Computed values

## SrCaZr2O6 in P4/mmm, no. 123
PBEsol results
energy of formation: -3.30 eV/atom

## VCoSi in F-43m, no. 216
PBEsol results
lattice constant a: 5.362 Å
density: 5.945 g/cm³
mean distance to the nearest neighbour: 2.322 Å
shortest distance from Si to its first shell of neighbours: 2.322 Å
longest distance from Si to its first shell of neighbours: 2.322 Å